Within SCC-DFTB+LJ (tight binding), C₂₈H₃₀O₂S₂ in P1̄ is found to have a calculated band gap of 1.57 eV.
Within r2SCAN meta-GGA, LaScSi in I4/mmm is found to have a calculated band gap of 0.00 eV.
C10H10Fe in P21/c (at 1 GPa) was studied in DFT-LDA, where its calculated band gap equals 2.52 eV.
C2 Mo2 N3 Ti3 in R3m (at 16 GPa) was studied in AM05, where its calculated band gap equals 0.00 eV.
K2LaNb5O15 in P4/mbm (-1.2% biaxial strain in the (001) plane) was studied in BEEF-vdW, where its calculated band gap equals 1.98 eV.
Within HSE06 hybrid DFT, Au1 O2 Sr1 in Cmmm (remark: doubtful) is found to have a calculated band gap of 0.47 eV.
CoPd3 in Pmmn (spins up-down-up-down) was studied in DFT (PBEsol), where its calculated band gap equals 0.00 eV.
Within PBEsol+D3, C3H9ISn in P21/m is found to have a calculated band gap of 3.76 eV.
Within BEEF-vdW, La4 P1 Sn1 Te2 in P2/m is found to have a calculated band gap of 0.00 eV.
Cu1 Np1 O1 P1 in P4/nmm (+2.4% uniaxial strain along [001]) was studied in HSE06 hybrid DFT, where its calculated band gap equals 0.00 eV.
Within PBE0, Ba1 Fe1 O6 Se1 in C2 (spins up-up-down-down) is found to have a calculated band gap of 4.18 eV.
Experiment gives unstrained In2 S3 (I41/amd) a band gap of 2.1 eV. In2 S3 in Cc (-4.5% uniaxial strain along [010], other dimensions held) was studied in HSE06 hybrid DFT, where its calculated band gap equals 2.75 eV.
Al3 Mg2 Rh1 in R3̄m (at 20 GPa) was studied in HSE03, where its calculated band gap equals 0.00 eV.
V₂GaC MAX phase (+2.4% biaxial strain in the (10-10) plane, other dimensions held) was studied in HSE06 hybrid DFT, where its calculated band gap equals 0.00 eV.
Within evGW@r²SCAN, ZrS2O6 in P-3m1 is found to have a calculated band gap of 6.90 eV.
Within r2SCAN meta-GGA, B5P2AsSb2 in Imm2 is found to have a calculated band gap of 0.63 eV.
When Hf1 S2 (hexagonal) is measured, the band gap is 2.0 eV (indirect). Hf1 S2 in P4₂/nmc was studied in rev-vdW-DF2, where its calculated band gap equals 0.73 eV.
Within HSE06+D3(BJ), C₁₈H₁₆N₄O₂ in P1̄ (at 6 GPa) is found to have a calculated band gap of 2.25 eV.
Ag1 Fe3 Ti8 in P4/mmm was studied in HSE06 hybrid DFT, where its calculated band gap equals 0.00 eV.
Within PBEsol+D3, C₆H₅I₂N in P2₁2₁2₁ (+2% biaxial strain in the (010) plane) is found to have a calculated band gap of 2.86 eV.
C₇H₇FN₂S in P1̄ (at 2 GPa) was studied in rVV10, where its calculated band gap equals 2.91 eV.
Within TM, Cd2 P2 Ra1 in P3̄m1 is found to have a calculated band gap of 0.71 eV.
Al3 As4 In2 P1 in I4̄m2 was studied in mTASK, where its calculated band gap equals 2.28 eV.
HfZrB4 in P6/mmm (-3% biaxial strain in the (10-10) plane, other dimensions held) was studied in r2SCAN meta-GGA, where its calculated band gap equals 0.00 eV.
Within r²SCAN-L, Co3 Pt7 in C2/m is found to have a calculated band gap of 0.00 eV.
Cr1 Mn3 Nb2 Ni6 in C2/m (on the lattice of Nb2CrMn3Ru6) was studied in DFT (PBEsol), where its calculated band gap equals 0.00 eV.
RuAgF6 in P-31c was studied in GW (G0W0@HSE06), where its calculated band gap equals 4.90 eV.
As1 O8 Sc2 V1 in Amm2 was studied in GW (G0W0@PBEsol), where its calculated band gap equals 5.65 eV.
Within HSE06+D3(BJ), C₄H₃Cl₂NS in P2₁/c (at 1.5 GPa) is found to have a calculated band gap of 4.06 eV.
Within DFT-LDA, Ag1 Co1 Cu1 Ti1 in Pmmm (on the lattice of TiRhCoCu) is found to have a calculated band gap of 0.00 eV.
Within AM05, Ag1 Cs1 O1 in I4/mmm (on the lattice of CsAuO) is found to have a calculated band gap of 1.46 eV.
Within HSE06 hybrid DFT, A15 Cr₃Pt is found to have a calculated band gap of 0.00 eV.